Calculated properties

Sc4YN5 [No. 12], neutral V_Y defect, periodic cell with 50 atoms by r2SCAN+D3(BJ) -> calculated widest gap near the Fermi level 0.801 eV, calculated gap between filled and empty levels 0.000 eV
MoSeTe [No. 11], 2D slab, 5L by PBE+D3(BJ) -> work function 4.65 eV
MnP-type NiSi [Pnma], (001) surface, 8.4 Å film by DFT-PBE -> surface energy 1.84 J/m²
InAlGaAs3 [No. 20], (110) facet, 5.5 Å thick film by DFT-PBEsol -> mean distance to the nearest neighbour 2.457 Å, distance between the film's outermost nuclei 4.229 Å, shortest distance between two atoms 2.410 Å
Fe2Ni, slab cut parallel to the (10-10) plane, ~10 Å thick ({211} of the parent cubic lattice) by DFT-PBE -> density of states within about 0.2 eV of the Fermi level 1.055 states/eV per atom, spin polarisation near the Fermi level -63.22 %, largest spin moment on one atom 2.815 μB
ThCr2Si2-type BaCu2S2, (100) facet, 5.8 Å thick film by DFT-PBE -> electron affinity 3.48 eV
ordered Mg0.5Zn0.5Se0.25Te0.75 [No. 25] by WC -> hole mass (harmonic mean over directions) 0.545 m_e
ordered Ge0.25Si0.75 [No. 63], neutral Si_Ge defect, 32-atom cell, Si-rich growth conditions by PET-MAD-S 1.6 (machine-learned potential) -> formation energy 0.01 eV
ordered In0.8Al0.2P [No. 8], neutral V_P defect (site 1 of 5), relative to the pure elements, supercell of 30 atoms by DFT-r2SCAN -> formation energy 2.84 eV
AgCuIn4 [No. 97], Mg_Ag defect, 1 in every 4 substituted by MACE-MPA-0 (machine-learned potential) -> substitution energy 0.01 eV
NbWGe2Si2 [Cm], (010) surface, 9.8 Å film by rev-vdW-DF2 (remark: doubtful: it includes the strain energy of another functional's geometry) -> surface energy 2.38 J/m²
CoNiSi4 [C2/m], (100) surface, 18.5 Å film by DFT-r2SCAN -> work function 5.04 eV
digallium trisulfide [No. 44], (110) facet, 13.7 Å thick film by DFT-HSE06 -> calculated band gap 3.50 eV; vs experiment: bulk Ga2S3 (Cc): band gap 3.2 eV
ordered Sc0.5In0.5N [No. 166], (11-20) facet, 8.2 Å thick film by DFT-PBE -> work function 4.14 eV
CsCl-type caesium bromide, (110) facet, 12.0 Å thick film by r2SCAN+D3(BJ) -> electron affinity 0.69 eV
CoCu2 [No. 164], (0001) facet, 6.3 Å thick film by revPBE -> surface energy 1.67 J/m²
SbSI [Pnma], neutral I-on-S antisite, 24-atom cell, from the pure elements by PET-OMat-S+D3(BJ) (machine-learned potential) -> formation energy 0.71 eV
tantalum(IV) selenide [No. 12], 2D slab, 2L by PBE+D3(BJ) -> cleavage energy 0.65 J/m²
Li2CdZnF6 [R3], Pb substituting for Li (3-fold site), 1 in 8 by DFT-PBEsol -> lattice constant a 5.443 Å, lattice constant c 14.03 Å, mean distance from the doped site to its 3 nearest neighbours 2.340 Å, change in volume per atom 7.976 %
MoNbSe4 [No. 187] by DFT-PBE -> density of states within about 0.4 eV of the Fermi level 0.396 states/eV per atom
C49 TiSi2 [Cmcm], neutral B interstitial, 30-atom cell, Si-rich by LAK (remark: doubtful: it includes the strain energy of another functional's geometry) -> formation energy 2.78 eV
HfSSe [No. 156], neutral V_S defect (site 1 of 4), relative to the pure elements, supercell of 36 atoms by PBE+D3(BJ) -> formation energy 4.11 eV
ordered NbAs0.5P0.5 [No. 44], (010) facet, 5.1 Å thick film by DFT-r2SCAN -> mean distance to the nearest neighbour 2.512 Å, distance between the film's outermost nuclei 3.336 Å, shortest distance between two atoms 2.457 Å
ordered GaTe0.375Se0.125S0.5, 2D slab by vdW-DF (remark: doubtful) -> electron affinity 3.97 eV
TiNiSi2 [No. 31] by PET-OMat-S (machine-learned potential) -> volume 13.1 Å³ per atom
wurtzite zinc monoselenide, (11-20) facet, 8.1 Å thick film by HSE06@PBE -> ionization energy 6.55 eV; vs experiment: ZnSe (F-43m): ionisation energy 6.82 eV (vacuum-cleaved surface)
ordered CuIn0.5Ga0.5O2 [No. 164] by MACE-MPA-0 (machine-learned potential) (remark: without LO-TO splitting) -> highest zone-center phonon 658 cm⁻¹
B2 BeCo by DFT-PBEsol -> lattice constant a 2.565 Å, density 6.688 g/cm³, mean distance to the nearest neighbour 2.221 Å, mean distance from Be to its 8 nearest neighbours 2.221 Å; vs experiment: a = 2.62 Å (cP2), density 6.307 g/cm³ (X-ray density)
ordered GaSb0.75P0.25 [No. 215] by DFT-PBEsol -> bulk modulus 58 GPa
Sr2HfRuO6 [No. 87], Cl_O defect (6-fold site), with 8.33% chlorine by DFT-r2SCAN -> density of states within about 0.4 eV of the Fermi level 0.226 states/eV per atom, spin polarisation near the Fermi level -93.18 %, net spin moment of the cell 3 μB, largest spin moment on one atom 1.389 μB
In4SbP3 [P-43m] by GFN1-xTB (tight binding) -> volume 28.2 Å³ per atom
diantimony tritelluride [No. 166], 2D slab, thickness 1 layer by r2SCAN+D3(BJ) -> ionization energy 5.01 eV